InGaZnO4 in the amorphous state, O atom (bonded to 2 Ga and 1 Zn at 1.80 to 2.06 Å), melt-quench model no. 2, without defects
functional: LAK on r²SCAN geometries
remark: such values missed their lab check; a learned potential made the glass
quadrupole coupling C_Q of ¹⁷O: 5.24 MHz

Mo3Al (110) surface (Pm-3n), outer planes as cut: Mo2/Al2/Mo2/Mo2 at depths of 0.0/0.9/1.8/2.6 Å
functional: RPBE//rev-vdW-DF2
remark: not checked against measurements
work function: 3.7 eV

clean Si(001)-2×1, band of the bend of SiH bonded to three Si (2 modes per cell) at the reacting site after the step AsH3(g) → AsH2* + H* (at the two atoms of one dimer (bare Si and bare Si)), 2.4 nm² cell
functional: DFT (PBEsol)
remark: not checked against measurements; the product may have lower forms
infrared intensity (per cell, field normal to the surface): 0.1 km/mol

few-layer MoS2 (N = 6, stacking order AbA BcB AbA BcB AbA BcB), stacking listed bottom to top, anions in uppercase
functional: r²SCAN+rVV10
remark: not checked against measurements
mean electrostatic potential at layer 5's atoms minus layer 4's (from the bottom): 53.6 mV
electron transfer upward from layer 4 to layer 5: -1.79 ×10¹² cm⁻²
mean electrostatic potential at layer 6's atoms minus layer 5's (from the bottom): -61.2 mV
electron transfer upward from layer 5 to layer 6: 1.79 ×10¹² cm⁻²

interstitial oxygen in a monoclinic ZrO2(010) stack between TiN(001) electrodes, enriched by 5.5 O per nm², 9.2×10¹³ defects/cm² in monoclinic ZrO2, 8.1 Å from the electrode's outermost atomic layer at interface 1
functional: r2SCAN meta-GGA
remark: one site in one model; a lone defect's would differ; only one void was searched; not checked against measurements
formation energy at the electrode's Fermi level (against O2 molecules): -0.74 eV

reaction of MoCl5 with Si2H6 to form Mo(SiH3)Cl4 and SiH3Cl in the gas phase
functional: PBE0-D3(BJ)//ωB97X-D3(BJ)
remark: not checked against measurements
reaction enthalpy at 298 K: -50.2 kJ/mol

clean (111) surface of rhodium, surface Rh atom (bonded to H and 9 Rh, and to 2 B of the adsorbate; 0.1 Å above the adsorbate-free surface's top heavy atom) beside reacted B2H6 (split into B2H5 (on Rh) and H (on Rh)), coverage 1.01 × 10¹⁴ cm⁻²
functional: r²SCAN on r²SCAN+rVV10 geometries
remark: other products may be lower
Bader charge of Rh (ground state): -0.11 e
Bader charge of Rh (with the core hole, counting its charge): -0.20 e

a-Si3N4 surface bearing 4.3 NH2 groups and 4.3 NH groups per nm², reaction N-H* + Mo(MeCp)(CO)2(NO) → N-Mo(CO)2(NO)* + MeCpH (Mo(MeCp)(CO)2(NO) = dicarbonyl(methylcyclopentadienyl)(nitrosyl)molybdenum) at a full inhibitor layer of acetic acid (bound by AcOH + NH2* → C2H3O2* + NH3; 4.3 per nm²), in-plane cell area 1.16 nm², pressure of the gas 10 Pa
functional: transition-state theory on optB88-vdW//r²SCAN+rVV10
remark: not checked against measurements; its edge-sharing tetrahedra may be unusually reactive; one patch of a glass that a learned potential made; the slab has a lower form; with estimated vibrations
log10 of the net rate per site in s⁻¹, ignoring competing reactions (150 °C): -21.5
log10 of the net rate per site in s⁻¹, ignoring competing reactions (250 °C): -17.8
log10 of the net rate per site in s⁻¹, ignoring competing reactions (350 °C): -15.3

free-standing HfO2 slab (parent phase: tetragonal P42/nmc, orientation: (001), cation layers: 6), indexed with a = 3.6 Å, b = 3.6 Å, c = 5.2 Å, 1 × (O → 2 Cl) per 25 Å² surface cell on each side
functional: LDA on r²SCAN+rVV10 geometries
remark: not checked against measurements
energy of the crystal that it was cut from relative to the bulk monoclinic (P21/c) phase: 114.6 meV per cation

CH3CH(CH3)OH adsorbed on Si-terminated TiSi2(111) (Strukturbericht C54)
functional: RPBE//rev-vdW-DF2
remark: the same calculation in rev-vdW-DF2 missed its lab check
adsorption energy (negative if bound): 0.06 eV
formation energy (against CH4(g), H2O(g) and H2(g)): 2.65 eV

Ga-Zn-O in the amorphous phase (Ga:Zn at. ratio 1:5), Ga atom (bonded to 4 O; 2.39 Å from the defect) at interstitial H (charge -1; as a hydroxyl; nearest metals Ga at 2.4 Å, Zn at 2.5 Å, Zn at 2.5 Å, Zn at 2.6 Å and Zn at 3.0 Å)
functional: r2SCAN meta-GGA
remark: such values missed their lab check; a learned potential made the glass; it may ionize in a larger cell; metals trap two of the electrons, and in HSE06 such forms are almost never as stable as charge +1; includes a lasting rearrangement of the glass
quadrupole coupling C_Q of ⁷¹Ga: -19.4 MHz
field-gradient asymmetry η: 0.65

clean (0001) surface of ruthenium, C atom (in CH3Al; bonded to 3 H and Al) of reacted AlHMe2 (split into CH4Al (on Ru) and CH3 (on Ru)), coverage 0.99 × 10¹⁴ cm⁻²
functional: RPBE ΔSCF on r²SCAN+rVV10 geometries
remark: not checked against measurements; other products may be lower
core-level C 1s binding-energy shift (relative to C bonded to 3 H and Al in gaseous AlHMe2, after adding the adsorbate-free surface's work function): -1.33 eV